Simulation summary

We ran r²SCAN+rVV10 on Bi$_2$In$_2$Se$_5$ (P3m1) and found that its volume is 29.3 Å³ per atom. When a CsLiZnTe$_2$(001) slab (I$\bar{4}$m2) is calculated with r²SCAN+rVV10, the surface energy is 0.34 J/m². When a neutral S vacancy in BaAl2GeS6 (P1) (S-rich) is calculated with r2SCAN, the formation energy is 1.93 eV. We ran r2SCAN on Cu$_5$Al (P$\bar{6}$2m) and found that its density is 8.09 g/cm³, its energy above competing phases is -2 meV/atom, its cohesive energy is 3.98 eV/atom and its states at Fermi level is 0.27 per eV per atom. We ran r2SCAN on a ThMgAu$_2$(110) slab (Fm$\bar{3}$m) and found that its work function is 3.27 eV. When CeNiZn (P$\bar{6}$2m) is calculated with r2SCAN, the computed band gap is 0.00 eV. When a hcp elemental magnesium(0001) slab (P6$_3$/mmc) is calculated with r2SCAN, the adsorption energy of H by r2SCAN is -0.13 eV, the adsorption energy of Cl by r2SCAN is -1.91 eV and the adsorption energy of H less that of Cl by r2SCAN is 1.78 eV. When Ti$_2$PdN (P6$_3$/mmc) is calculated with r2SCAN, the formation energy is -1.24 eV per atom.